Within r²SCAN ΔSCF on r²SCAN+rVV10 geometries, a surface Al atom (bonded to 3 O, and to Cl of the adsorbate; 0.5 Å above the adsorbate-free surface's top heavy atom) beside reacted SiH3Cl (split into SiH3 (on O) and Cl (on Al)) on clean α-Al2O3(0001) slab (adsorbate coverage of 0.73 per nm²) (remark: its lab check passed, but had no case like this; other products may be lower) is found to have a core-level Al 2p3/2 binding-energy shift (relative to the substrate's own line) of -0.86 eV, an initial-state part of the Al 2p3/2 shift (relative to the substrate's own line) of -1.19 eV and a final-state (screening) part of the Al 2p3/2 shift (relative to the substrate's own line) of 0.33 eV.